Calculated properties

InGaZnO₄ in the amorphous phase, O atom (neighbours Ga at 1.87 Å (which has 5 O), Zn at 2.03 Å (4 O), In at 2.13 Å (5 O); 3.3 Å from the defect) at an O vacancy (charge +1; the missing O was bonded to 3 In and 1 Zn; nearest metals In at 2.1 Å, In at 2.3 Å, In at 2.4 Å, Zn at 2.4 Å and Zn at 3.0 Å) by LAK on r2SCAN geometries (remark: not checked against measurements; a learned potential made the glass; it may ionize in a larger cell; this form is never the stable one in HSE06) -> isotropic ¹⁷O hyperfine coupling -44.2 MHz, principal ¹⁷O hyperfine value (smallest in size) -33.4 MHz, principal ¹⁷O hyperfine value (middle in size) -33.8 MHz, principal ¹⁷O hyperfine value (largest in size) -65.5 MHz
amorphous In-Ga-Zn oxide (In:Ga:Zn = 1:3:2), O atom (neighbours Ga at 1.83 Å (which has 4 O), Ga at 1.86 Å (3 O), Zn at 1.99 Å (4 O); 3.2 Å from the defect) at an O vacancy holding one H (charge 0; as H on metal; the missing O was bonded to 3 Ga; nearest metals Ga at 1.8 Å, Ga at 1.8 Å, Ga at 2.0 Å, Ga at 3.5 Å and Zn at 3.5 Å) by HSE06 on r2SCAN geometries (remark: not checked against measurements; a learned potential made the glass; it may ionize in a larger cell; this form is never the stable one in HSE06) -> isotropic ¹⁷O hyperfine coupling -68.6 MHz, principal ¹⁷O hyperfine value (smallest in size) -60.4 MHz, principal ¹⁷O hyperfine value (middle in size) -60.8 MHz, principal ¹⁷O hyperfine value (largest in size) -84.7 MHz
Ga₂O₃ in the amorphous phase, O atom (neighbours Ga at 1.90 Å (which has 5 O), Ga at 2.00 Å (5 O), Ga at 2.09 Å (5 O), Ga at 2.16 Å (4 O); 2.52 Å from the defect) at an O vacancy holding one H (charge 0; as H on metal; the missing O was bonded to 3 Ga; nearest metals Ga at 1.9 Å, Ga at 2.0 Å, Ga at 2.4 Å, Ga at 3.4 Å and Ga at 3.6 Å) by HSE06 on r2SCAN geometries (remark: not checked against measurements; a learned potential made the glass; it may ionize in a larger cell; this form is never the stable one in HSE06) -> isotropic ¹⁷O hyperfine coupling -79.0 MHz, principal ¹⁷O hyperfine value (smallest in size) -70.5 MHz, principal ¹⁷O hyperfine value (middle in size) -70.7 MHz, principal ¹⁷O hyperfine value (largest in size) -95.8 MHz
a-InGaZnO (In:Ga:Zn = 3:1:2), O atom (neighbours Zn at 2.04 Å (which has 5 O), In at 2.06 Å (4 O), In at 2.09 Å (6 O); 2.65 Å from the defect) at an O vacancy (charge +1; the missing O was bonded to 1 In, 1 Ga and 2 Zn; nearest metals Ga at 1.8 Å, In at 2.0 Å, Zn at 2.6 Å, Zn at 2.8 Å and Zn at 2.9 Å) by HSE06 on r2SCAN geometries (remark: not checked against measurements; a learned potential made the glass; the structure isn't a minimum in HSE06; this form is never the stable one in HSE06) -> isotropic ¹⁷O hyperfine coupling -65.0 MHz, principal ¹⁷O hyperfine value (smallest in size) -44.0 MHz, principal ¹⁷O hyperfine value (middle in size) -45.0 MHz, principal ¹⁷O hyperfine value (largest in size) -106 MHz
non-crystalline In-Ga oxide of metal composition In:Ga = 1:2, O atom (neighbours Ga at 1.79 Å (which has 3 O), In at 2.12 Å (5 O), In at 2.22 Å (7 O); 2.72 Å from the defect) at an O vacancy (charge +1; the missing O was bonded to 2 Ga; nearest metals Ga at 1.7 Å, Ga at 1.9 Å, Ga at 2.6 Å, In at 3.3 Å and In at 3.6 Å) by r2SCAN meta-GGA (remark: not checked against measurements; a learned potential made the glass; this form is never the stable one in HSE06) -> isotropic ¹⁷O hyperfine coupling -45.4 MHz, principal ¹⁷O hyperfine value (smallest in size) -29.9 MHz, principal ¹⁷O hyperfine value (middle in size) -30.7 MHz, principal ¹⁷O hyperfine value (largest in size) -75.6 MHz
a-InGaZnO (In:Ga:Zn = 1:4:1), O atom (neighbours Ga at 1.81 Å (which has 3 O), Zn at 2.00 Å (5 O), Ga at 2.06 Å (5 O); 3.2 Å from the defect) at an O vacancy holding one H (charge 0; as H on metal; the missing O was bonded to 3 Ga; nearest metals Ga at 1.8 Å, Ga at 2.0 Å, Ga at 2.3 Å, In at 2.9 Å and Zn at 3.1 Å) by LAK on r2SCAN geometries (remark: not checked against measurements; a learned potential made the glass; the structure isn't a minimum in HSE06; this form is never the stable one in HSE06) -> isotropic ¹⁷O hyperfine coupling -60.5 MHz, principal ¹⁷O hyperfine value (smallest in size) -42.5 MHz, principal ¹⁷O hyperfine value (middle in size) -42.9 MHz, principal ¹⁷O hyperfine value (largest in size) -96.2 MHz
a-InGaZnO (In:Ga:Zn = 2:1:2), O atom (neighbours Ga at 1.81 Å (which has 3 O), Zn at 1.97 Å (4 O), In at 2.10 Å (6 O); 3.04 Å from the defect) at an O vacancy (charge +1; the missing O was bonded to 1 In, 1 Ga and 1 Zn; nearest metals Ga at 1.8 Å, Zn at 1.9 Å, In at 2.4 Å, Zn at 3.3 Å and Zn at 3.4 Å) by LAK on r2SCAN geometries (remark: not checked against measurements; a learned potential made the glass; this form is never the stable one in HSE06) -> isotropic ¹⁷O hyperfine coupling -37.5 MHz, principal ¹⁷O hyperfine value (smallest in size) -27.8 MHz, principal ¹⁷O hyperfine value (middle in size) -28.0 MHz, principal ¹⁷O hyperfine value (largest in size) -56.7 MHz
non-crystalline Ga-Zn oxide of metal composition Ga:Zn = 1:2, O atom (neighbours Ga at 1.83 Å (which has 3 O), Zn at 1.92 Å (4 O), Zn at 1.97 Å (4 O); 3.63 Å from the defect) at an O vacancy holding one H (charge 0; as H on metal; the missing O was bonded to 1 Ga and 3 Zn; nearest metals Ga at 2.0 Å, Zn at 2.0 Å, Zn at 2.3 Å, Zn at 2.6 Å and Ga at 3.5 Å) by LAK on r2SCAN geometries (remark: not checked against measurements; a learned potential made the glass; this form is never the stable one in HSE06) -> isotropic ¹⁷O hyperfine coupling -75.0 MHz, principal ¹⁷O hyperfine value (smallest in size) -62.0 MHz, principal ¹⁷O hyperfine value (middle in size) -62.0 MHz, principal ¹⁷O hyperfine value (largest in size) -100 MHz
a-InGaZnO (In:Ga:Zn = 10:1:1), O atom (neighbours In at 2.17 Å (which has 4 O), In at 2.18 Å (6 O), In at 2.21 Å (6 O), In at 2.39 Å (6 O); 3.0 Å from the defect) at an O vacancy (charge +1; the missing O was bonded to 3 In; nearest metals In at 2.0 Å, In at 2.2 Å, In at 2.3 Å, In at 3.1 Å and In at 3.6 Å) by LAK on r2SCAN geometries (remark: not checked against measurements; a learned potential made the glass; it may ionize in a larger cell; this form is never the stable one in HSE06) -> isotropic ¹⁷O hyperfine coupling -49.1 MHz, principal ¹⁷O hyperfine value (smallest in size) -41.4 MHz, principal ¹⁷O hyperfine value (middle in size) -41.8 MHz, principal ¹⁷O hyperfine value (largest in size) -64.0 MHz
non-crystalline Ga-Zn oxide of metal composition Ga:Zn = 5:1, O atom (neighbours Ga at 1.88 Å (which has 4 O), Zn at 2.08 Å (4 O), Ga at 2.10 Å (4 O), Ga at 2.15 Å (6 O); 2.76 Å from the defect) at an O vacancy (charge +1; the missing O was bonded to 3 Ga and 1 Zn; nearest metals Ga at 1.6 Å, Ga at 1.9 Å, Zn at 2.6 Å, Ga at 2.8 Å and Ga at 3.6 Å) by HSE06 on r2SCAN geometries (remark: not checked against measurements; a learned potential made the glass; this form is never the stable one in HSE06) -> isotropic ¹⁷O hyperfine coupling -35.8 MHz, principal ¹⁷O hyperfine value (smallest in size) -26.5 MHz, principal ¹⁷O hyperfine value (middle in size) -26.7 MHz, principal ¹⁷O hyperfine value (largest in size) -54.2 MHz
non-crystalline In-Ga oxide of metal composition In:Ga = 1:1, O atom (neighbours Ga at 1.92 Å (which has 5 O), In at 2.12 Å (5 O), In at 2.21 Å (6 O), In at 2.44 Å (4 O); 2.79 Å from the defect) at an O vacancy (charge +1; the missing O was bonded to 2 In and 1 Ga; nearest metals In at 2.1 Å, In at 2.3 Å, Ga at 3.3 Å, In at 3.4 Å and In at 3.6 Å) by LAK on r2SCAN geometries (remark: not checked against measurements; a learned potential made the glass; it may ionize in a larger cell; this form is never the stable one in HSE06) -> isotropic ¹⁷O hyperfine coupling -141 MHz, principal ¹⁷O hyperfine value (smallest in size) -132 MHz, principal ¹⁷O hyperfine value (middle in size) -133 MHz, principal ¹⁷O hyperfine value (largest in size) -157 MHz
a-InGaZnO (In:Ga:Zn = 1:1:2), O atom (neighbours Ga at 1.82 Å (which has 4 O), Zn at 1.89 Å (4 O), Zn at 1.92 Å (3 O); 2.69 Å from the defect) at interstitial H (charge 0; as H on metal; nearest metals Zn at 1.6 Å, Zn at 2.1 Å, Zn at 2.8 Å, Zn at 3.2 Å and In at 3.3 Å) by LAK on r2SCAN geometries (remark: a learned potential made the glass; the structure isn't a minimum in HSE06; this form is never the stable one in HSE06) -> isotropic ¹⁷O hyperfine coupling -48.0 MHz, principal ¹⁷O hyperfine value (smallest in size) -35.5 MHz, principal ¹⁷O hyperfine value (middle in size) -35.6 MHz, principal ¹⁷O hyperfine value (largest in size) -72.9 MHz